Simulation summary

| crystal | case | theory | remark | initial-state chemical shift of the O 1s binding energy from its mean in the defect-free film [eV] | O 1s binding energy shift in the initial-state approximation, relative to the same atom without the defect [eV] |
|---|---|---|---|---|---|
| underdense amorphous InGaZnO4 of density 5.24 g/cm³ | O atom (bonded to 1 Ga and 2 Zn; 3.78 Å from the defect) at an O vacancy (charge +2; the missing O was bonded to 2 Ga and 1 Zn; nearest metals Ga at 2.2 Å, Zn at 2.3 Å, Ga at 2.6 Å, Zn at 3.0 Å and Ga at 3.3 Å) | r2SCAN meta-GGA | not checked against measurements; a learned potential made the glass; the structure isn't a minimum in HSE06; includes a lasting rearrangement of the glass; without the cell's charged background, about 0.2 eV higher per unit of positive charge; with the core hole its sign may differ | -0.57 | -0.16 |